First-principles data

DFT-r2SCAN run on GdB2, (11-20) film, about 8 Å thick, with Hf for the outermost Gd finished: D(E) averaged from about 0.2 eV below to about 0.2 eV above EF = 0.504 states/eV per atom, spin polarization near the Fermi level = -6.75 %, maximum atom-resolved spin moment = 7.104 Bohr magnetons
TM run on FePt2, (10-10)-cut slab, about 15 Å thick, with Os for the outermost Fe finished: D(E) averaged from about 0.2 eV below to about 0.2 eV above EF = 0.864 states/eV per atom, spin polarization near the Fermi level = -9.83 %, maximum atom-resolved spin moment = 3.164 Bohr magnetons
SOGGA run on NaMoF6 in Fm-3m finished: D(E) averaged from about 0.2 eV below to about 0.2 eV above EF = 0.972 states/eV per atom, spin polarization near the Fermi level = 100 %, maximum atom-resolved spin moment = 0.828 Bohr magnetons
DFT-HSE06 run on (11-20)-oriented Ni3Si4 surface in R-3m, 9.0 Å film finished: D(E) averaged from about 0.2 eV below to about 0.2 eV above EF = 0.266 states/eV per atom
r2SCAN+rVV10 run on (100)-oriented NiZrGeAs surface in P4/nmm, 7.4 Å film finished: D(E) averaged from about 0.2 eV below to about 0.2 eV above EF = 0.758 states/eV per atom
vdW-DF-C09 run on VMn3Te8 in R-3m, free-standing 2D crystal, 1 layer finished: D(E) averaged from about 0.2 eV below to about 0.2 eV above EF = 0.555 states/eV per atom, spin polarization near the Fermi level = 49.33 %, maximum atom-resolved spin moment = 3.110 Bohr magnetons
HISS run on (101)-oriented BaRh2Ge2 surface in I4/mmm, 7.9 Å film finished: D(E) averaged from about 0.2 eV below to about 0.2 eV above EF = 0.455 states/eV per atom
DFT (LDA) run on (001)-oriented VMo4 surface in C2/m, 5.3 Å film finished: D(E) averaged from about 0.2 eV below to about 0.2 eV above EF = 1.026 states/eV per atom
DFT-r2SCAN run on (110)-oriented LaY3In2 surface in Pmc2_1, 14.0 Å film finished: D(E) averaged from about 0.2 eV below to about 0.2 eV above EF = 0.901 states/eV per atom
HISS run on SrIrNiSb2 in P4/nmm finished: D(E) averaged from about 0.2 eV below to about 0.2 eV above EF = 0.350 states/eV per atom
DFT-HSE06 run on (10-10)-oriented TaIrAl surface in P-62m, 12.8 Å film finished: D(E) averaged from about 0.2 eV below to about 0.2 eV above EF = 0.440 states/eV per atom
vdW-DF3-opt2 run on Au3Sn4 in C2/m finished: D(E) averaged from about 0.2 eV below to about 0.2 eV above EF = 0.380 states/eV per atom